compound	space group	functional	remark	enthalpy of formation [eV atom⁻¹]	experiment
ZrRuPtSi2	I-4m2	SevenNet-0 (machine-learned potential)	-	-0.88	-
Al4AsSb3	P-4m2	PET-MAD-S 1.6 (machine-learned potential)	-	-0.33	-
CdZnSSe	P3m1	PBEsol	-	-0.60	-
PtAgCu2	I-4m2	MACE-MPA-0 (machine-learned potential)	-	-0.01	-
NbTa2C3	I4/mmm	r2SCAN	-	-0.73	-
CdSeO3	R-3c	PBEsol	-	-0.58	CdSeO3 (phase not stated): formation enthalpy -575.3 kJ/mol
TaGeSi	I4mm	r2SCAN	-	-0.24	-
Ti3Sb	P63/mmc	rev-vdW-DF2	doubtful: it includes the strain energy of another functional's geometry	-0.36	-
Sr3CaZn2N4	Amm2	LDA	-	-0.83	-
Nb3Ir	Pm-3n	SevenNet-0 (machine-learned potential)	-	-0.40	-
HfZrN2	P-6m2	PBE	-	-1.68	-
K4CdSb2	R-3m	LAK	-	-0.54	-